Simulation summary

Within PET-MAD-S 1.6 (machine-learned potential), a neutral Ag interstitial in RbAgInCl6 (space group C2) (27-atom cell, from the pure elements) (remark: doubtful) is found to have an E$_{f}$ of -1.3 eV.

The (11$\bar{2}$0) surface plane of Ca$_{2}$SrN$_{2}$ (space group P$\bar{3}$m1, No. 164) (9.8 Å thick film) was studied in DFT-PBEsol, where its electron affinity χ equals 2.1 eV.

Within SCAN+rVV10, the (10$\bar{1}$0) surface plane of SrKSb (space group P6$_{3}$/mmc, No. 194) (10.0 Å thick film) (remark: doubtful: it includes the strain energy of another functional's geometry) is found to have a surface energy γ of 1.0 J m-2.

Within DFT-PBEsol, Sn$_{3}$In$_{5}$AuCu$_{3}$ (space group Cm, No. 8) is found to have a formation energy from the elements of -0.1 eV/atom.

Mn substituting for Ru in half-Heusler VRuSb (space group F-43m) (1 in 8) was studied in DFT (r2SCAN) (remark: doubtful), where its substitutional energy equals 0.9 eV.

Ni$_{5}$Pt$_{7}$ (space group P2/m, No. 10) was studied in hybrid DFT (HSE06) (remark: doubtful: the cells may be in different spin or electronic states, so their differences needn't come from the stated change), where its density of electronic states g(E) within roughly 0.4 eV on either side of the Fermi level equals 0.425 states/eV per atom, its degree of spin polarisation around E$_{F}$ equals -18.96 % and its largest on-site spin moment equals 1.325 μB.

The (001) surface plane of GaInYN$_{3}$ (space group P2$_{1}$, No. 4) (10.6 Å thick film) was studied in HSEsol, where its electron affinity χ equals 2.0 eV.

The (010) surface plane of Ga$_{2}$MgGeO$_{6}$ (space group C2/c, No. 15) (10.4 Å thick film) was studied in DFT (r2SCAN), where its electron affinity χ equals 5.3 eV.